crystal	symmetry	system	functional	electronic density of states near the Fermi level (within about 0.2 eV) [states/eV per atom]
Ta7Rh6	R-3m	(10-11) surface, 13.3 Å film	DFT (PBEsol)	1.057
As3In5Sb2	C2/m	-	HSE06 hybrid DFT	0.476